{"formula": "Zr₄NiS₈", "sg": "C2/m, No. 12", "case": "neutral C interstitial, 26-atom simulation cell", "xc": "optB88-vdW", "D(E) averaged from about 0.4 eV below to about 0.4 eV above EF [states/eV per atom]": 0.375}
{"formula": "Ti₃CrRu₄", "sg": "P4/mmm, No. 123", "xc": "PBEsol", "D(E) averaged from about 0.4 eV below to about 0.4 eV above EF [states/eV per atom]": 0.725, "degree of spin polarisation around EF [%]": 52.87, "highest spin magnetic moment among all atomic sites [Bohr magnetons]": 1.837}
{"formula": "Cs₂HgF₅", "sg": "P4/mmm, No. 123", "case": "substitutional Zn on the Hg site, site fraction 1/4", "xc": "r2SCAN+D3(BJ)-ATM+SOC", "D(E) averaged from about 0.4 eV below to about 0.4 eV above EF [states/eV per atom]": 0.440}
{"formula": "mitrofanovite Pt₃Te₄", "case": "substitutional B on the Te site (site 2 of 2), site fraction 1/16", "xc": "r2SCAN", "D(E) averaged from about 0.4 eV below to about 0.4 eV above EF [states/eV per atom]": 0.336}
{"formula": "TiNi₃Si₈", "sg": "C2/m, No. 12", "case": "substitutional Al on the Si site (site 2 of 4), site fraction 1/24", "xc": "r2SCAN", "D(E) averaged from about 0.4 eV below to about 0.4 eV above EF [states/eV per atom]": 0.325}
{"formula": "La₂Pd₄Ga₃Si", "sg": "C222, No. 21", "xc": "rev-vdW-DF2", "D(E) averaged from about 0.4 eV below to about 0.4 eV above EF [states/eV per atom]": 0.585}
{"formula": "SnMoTe₄", "sg": "P6̄m2, No. 187", "case": "neutral Sn-on-Te antisite (next to 3 Sn), 24-atom simulation cell", "xc": "MS-PBEl", "remark": "doubtful", "D(E) averaged from about 0.4 eV below to about 0.4 eV above EF [states/eV per atom]": 0.306}
{"formula": "Fe₆Co₂Pd₃Ni", "sg": "P4mm, No. 99", "case": "substitutional Cr on the Fe site (site 3 of 6), x_Cr = 8.33%", "xc": "r2SCAN", "D(E) averaged from about 0.4 eV below to about 0.4 eV above EF [states/eV per atom]": 0.657, "degree of spin polarisation around EF [%]": -38.27, "total spin magnetic moment of the cell [Bohr magnetons]": 45.35, "highest spin magnetic moment among all atomic sites [Bohr magnetons]": 3.164}
{"formula": "β-PdCu", "case": "substitutional Si on the Cu site, x_Si = 25%", "xc": "HSE06", "D(E) averaged from about 0.4 eV below to about 0.4 eV above EF [states/eV per atom]": 0.300}
{"formula": "TiCuNiAl", "sg": "F4̄3m, No. 216", "xc": "r2SCAN+rVV10", "D(E) averaged from about 0.4 eV below to about 0.4 eV above EF [states/eV per atom]": 0.489}
{"formula": "SiSn", "sg": "I-4m2", "xc": "r2SCAN", "D(E) averaged from about 0.4 eV below to about 0.4 eV above EF [states/eV per atom]": 0.074}
{"formula": "Sc₃Rh₄Ga", "sg": "R3̄m, No. 166", "case": "substitutional Cu on the Rh site (8-fold site), site fraction 1/16", "xc": "MS1", "D(E) averaged from about 0.4 eV below to about 0.4 eV above EF [states/eV per atom]": 0.361}
{"formula": "Ta2Pt2Se5Te3", "sg": "P3m1", "case": "P substituting for Se (site 5 of 5), 1 in 20", "xc": "HISS", "D(E) averaged from about 0.4 eV below to about 0.4 eV above EF [states/eV per atom]": 0.292}
{"formula": "Sr3Sn5", "sg": "Cmcm", "case": "Ga substituting for Sn (11-fold site), 1 in 20", "xc": "optB88-vdW", "D(E) averaged from about 0.4 eV below to about 0.4 eV above EF [states/eV per atom]": 0.414}
{"formula": "PaP2", "sg": "P4/nmm", "case": "W substituting for Pa, 1 in 8", "xc": "PBEsol", "D(E) averaged from about 0.4 eV below to about 0.4 eV above EF [states/eV per atom]": 0.816}
{"formula": "CaLa4Te5", "sg": "I4/m", "xc": "LDA", "D(E) averaged from about 0.4 eV below to about 0.4 eV above EF [states/eV per atom]": 0.517}
{"formula": "L12 PtCu₃", "xc": "AM05", "D(E) averaged from about 0.4 eV below to about 0.4 eV above EF [states/eV per atom]": 0.512}
{"formula": "Mn₂IrCo₂PtGa₂", "sg": "P4̄m2, No. 115", "xc": "r2SCAN", "D(E) averaged from about 0.4 eV below to about 0.4 eV above EF [states/eV per atom]": 0.447, "degree of spin polarisation around EF [%]": 17.38, "highest spin magnetic moment among all atomic sites [Bohr magnetons]": 3.540}
{"formula": "PtPdS₄", "sg": "C2/m, No. 12", "xc": "r2SCAN+D3(BJ)", "D(E) averaged from about 0.4 eV below to about 0.4 eV above EF [states/eV per atom]": 0.169, "arithmetic mean of the Voigt and Reuss shear moduli [GPa]": 32.96, "E_VRH [GPa]": 79.91, "polycrystalline Poisson's ratio ν (Hill average)": 0.212}
{"formula": "Ti₅As₂S", "sg": "Pbam, No. 55", "case": "substitutional O on the S site, site fraction 1/4", "xc": "PBEsol", "D(E) averaged from about 0.4 eV below to about 0.4 eV above EF [states/eV per atom]": 0.756}
{"formula": "CrCo₇", "sg": "Fm3̄m, No. 225", "case": "substitutional Mn on the Cr site, site fraction 1/4", "xc": "r2SCAN+rVV10", "D(E) averaged from about 0.4 eV below to about 0.4 eV above EF [states/eV per atom]": 0.826, "degree of spin polarisation around EF [%]": -19.54, "total spin magnetic moment of the cell [Bohr magnetons]": 57.52, "highest spin magnetic moment among all atomic sites [Bohr magnetons]": 3.413}
{"formula": "Fe₅Sn₇", "sg": "I4mm, No. 107", "xc": "r2SCAN+rVV10", "D(E) averaged from about 0.4 eV below to about 0.4 eV above EF [states/eV per atom]": 0.519, "degree of spin polarisation around EF [%]": -16.93, "highest spin magnetic moment among all atomic sites [Bohr magnetons]": 2.655}
{"formula": "TaFeAs", "sg": "Pnma, No. 62", "xc": "PBEsol", "D(E) averaged from about 0.4 eV below to about 0.4 eV above EF [states/eV per atom]": 0.548}
{"formula": "SrZnGa", "sg": "P6₃/mmc, No. 194", "case": "substitutional Ni on the Zn site, site fraction 1/8", "xc": "HSE06", "D(E) averaged from about 0.4 eV below to about 0.4 eV above EF [states/eV per atom]": 0.537}
{"formula": "Fe₅Pd₇", "sg": "C2/m, No. 12", "xc": "r2SCAN", "D(E) averaged from about 0.4 eV below to about 0.4 eV above EF [states/eV per atom]": 0.648, "degree of spin polarisation around EF [%]": -57.53, "highest spin magnetic moment among all atomic sites [Bohr magnetons]": 3.442}
{"formula": "LaRhPd2Al4", "sg": "R-3m", "case": "neutral La vacancy, 32-atom cell", "xc": "HSE06", "D(E) averaged from about 0.4 eV below to about 0.4 eV above EF [states/eV per atom]": 0.359}
{"formula": "La₂PdZnAs₂O₂", "sg": "P4̄m2, No. 115", "xc": "r2SCAN+SOC", "D(E) averaged from about 0.4 eV below to about 0.4 eV above EF [states/eV per atom]": 0.378}
{"formula": "Sr2Pt3NiAl4", "sg": "C222", "xc": "HSE06", "D(E) averaged from about 0.4 eV below to about 0.4 eV above EF [states/eV per atom]": 0.399}
{"formula": "Sc₃Si₂", "sg": "P4/mbm, No. 127", "case": "substitutional As on the Si site, site fraction 1/12", "xc": "PBEsol", "D(E) averaged from about 0.4 eV below to about 0.4 eV above EF [states/eV per atom]": 0.906}
{"formula": "Y₈PtGe₃Te₄", "sg": "R3̄m, No. 166", "case": "neutral Ge-site vacancy, 32-atom simulation cell", "xc": "PBEsol", "D(E) averaged from about 0.4 eV below to about 0.4 eV above EF [states/eV per atom]": 0.504}
{"formula": "Ti₉ScAl₂₆", "sg": "I4/mmm, No. 139", "xc": "rVV10", "D(E) averaged from about 0.4 eV below to about 0.4 eV above EF [states/eV per atom]": 0.512}
{"formula": "RuRhNi₂Al₄", "sg": "P4/mmm, No. 123", "case": "substitutional Co on the Ru site, site fraction 1/4", "xc": "PBEsol+SOC", "D(E) averaged from about 0.4 eV below to about 0.4 eV above EF [states/eV per atom]": 0.483, "highest spin magnetic moment among all atomic sites [Bohr magnetons]": 0.539, "maximum magnitude of the site-projected orbital moment [Bohr magnetons]": 0.024}